Compound & Space group & Case & Theory & Remark & Result \\
\hline
Ag1 Al6 Cu1 & P4/mmm & - & GGA-PBE & - & N(E) within ~0.2 eV of EF 0.351 states/eV per atom \\
ScAuZn & Cmcm & - & GGA-PBEsol & - & N(E) within ~0.2 eV of EF 0.414 states/eV per atom; VRH shear modulus G 40.21 GPa; E_Hill 107.8 GPa; Voigt-Reuss-Hill Poisson ratio ν_VRH 0.340; longitudinal sound velocity vl (polycrystalline) 4.137 km s⁻¹; polycrystalline transverse sound velocity 2.037 km s⁻¹ \\
Hg2 S3 Sn1 & Immm & - & GGA-PBEsol & - & N(E) within ~0.2 eV of EF 0.264 states/eV per atom \\
SnSb7 & R3m & +1% uniaxial strain along [11-20], other dimensions held & GGA-PBE & - & N(E) within ~0.2 eV of EF 0.343 states/eV per atom; ΔE vs. the undeformed cell 0.711 meV per atom; uniaxial stress (+ tensile, − compressive) 0.689 GPa \\
Au2 Ge1 & P63/mmc & fixed Au2In cell & AM05 & - & N(E) within ~0.2 eV of EF 0.311 states/eV per atom \\
Hf1 Se4 Ta1 & - & atomically thin sheet & GGA-PBEsol & - & N(E) within ~0.2 eV of EF 0.358 states/eV per atom \\
Co1 Ni2 Pd1 & F-43m & - & optB88-vdW & - & N(E) within ~0.2 eV of EF 1.351 states/eV per atom; average band velocity magnitude at EF 2.170 10⁵ m/s; spin polarization near the Fermi level -74.77 %; largest local magnetic moment (spin contribution) 1.950 μB \\
Rh1 Ru3 & P-6m2 & fixed Ru3Co cell & GGA-PBEsol & doubtful & N(E) within ~0.2 eV of EF 0.769 states/eV per atom; average band velocity magnitude at EF 5.769 10⁵ m/s; orientationally averaged unscreened plasma frequency 7.913 eV; unscreened plasma energy in the basal plane 8.376 eV; bare c-axis plasma frequency ωp,c 6.895 eV; ρλ figure of merit for basal-plane transport 4.697 10⁻¹⁶ Ω m² \\